First-principles data

Task: estimate the PBEsol+DMFT result for Li2Au2TiS4 (space group I-42m).
Answer: largest screened d-shell local moment in the paramagnetic phase 0.059 μB and maximum short-time (τ = 0) d-shell moment 1.510 μB

Task: estimate the PBEsol+DMFT result for NiB (space group I41/amd).
Answer: largest screened d-shell local moment in the paramagnetic phase 0.057 μB, maximum short-time (τ = 0) d-shell moment 1.056 μB and quasiparticle mass enhancement 1.200

Q: What does PBEsol+DMFT give for Mn2Co3Al (space group Cmmm) (+0.75% biaxial strain in the (100) plane)?
A: The largest screened d-shell local moment in the paramagnetic phase is 3.259 μB and the maximum short-time (τ = 0) d-shell moment is 3.481 μB.

Q: What does PBEsol+DMFT give for Ti6N (space group P-31m)?
A: The largest screened d-shell local moment in the paramagnetic phase is 0.127 μB, the maximum short-time (τ = 0) d-shell moment is 1.635 μB and the quasiparticle mass enhancement is 1.237.

Q: What does PBEsol+DMFT give for ScPdSi (space group P63/mmc)?
A: The largest screened d-shell local moment in the paramagnetic phase is 0.026 μB, the maximum short-time (τ = 0) d-shell moment is 0.777 μB and the quasiparticle mass enhancement is 1.008.

Task: estimate the PBEsol+DMFT result for ThCr2Si2-type SrCo2Si2 (space group I4/mmm).
Answer: largest screened d-shell local moment in the paramagnetic phase 0.105 μB, maximum short-time (τ = 0) d-shell moment 1.353 μB and quasiparticle mass enhancement 1.206

Task: estimate the PBEsol+DMFT result for CrP4 (space group Immm).
Answer: largest screened d-shell local moment in the paramagnetic phase 1.719 μB and maximum short-time (τ = 0) d-shell moment 2.413 μB

Task: estimate the PBEsol+DMFT result for MgVI4 (space group R-3m).
Answer: largest screened d-shell local moment in the paramagnetic phase 3.025 μB and maximum short-time (τ = 0) d-shell moment 3.115 μB

Q: What does PBEsol+DMFT give for NiPSe3 (space group C2/m) (remark: not the ground state)?
A: The largest screened d-shell local moment in the paramagnetic phase is 1.776 μB and the maximum short-time (τ = 0) d-shell moment is 1.851 μB.

Q: What does PBEsol+DMFT give for Ta2Zr2Ru (space group I4/mmm)?
A: The largest screened d-shell local moment in the paramagnetic phase is 0.102 μB, the maximum short-time (τ = 0) d-shell moment is 1.500 μB and the quasiparticle mass enhancement is 1.018.

Q: What does PBEsol+DMFT give for TiVZn4 (space group P4/mmm)?
A: The largest screened d-shell local moment in the paramagnetic phase is 0.478 μB, the maximum short-time (τ = 0) d-shell moment is 2.031 μB and the quasiparticle mass enhancement is 1.456.

Q: What does PBEsol+DMFT give for Pd2Cl3F5 (space group Cm)?
A: The largest screened d-shell local moment in the paramagnetic phase is 0.041 μB and the maximum short-time (τ = 0) d-shell moment is 1.103 μB.